| Formula | Space group | System | Theory | Elastic modulus C33 [GPa] | Elastic modulus C44 [GPa] | Poisson's ratio (Hill) | Longitudinal wave speed cL in a polycrystal [km/s] | Transverse acoustic velocity vT in polycrystalline form [km/s] | Elastic-constant Debye temperature TD [K] |
|---|---|---|---|---|---|---|---|---|---|
| hexagonal SrCd₃Al₂ | P6/mmm | lattice fixed to that of SrAg₃Al₂ | r2SCAN meta-GGA | 176.8 | 41.15 | 0.293 | 4.765 | 2.579 | 312.3 |